Mn2Co4Ga [#166]
functional: r²SCAN
ρ: 8.56 g/cm^3
E_hull (compound itself excluded from the hull): 30 meV/atom
energy of cohesion: 4.19 eV atom⁻¹
electronic density of states at the Fermi level N(E_F): 0.57 per eV per atom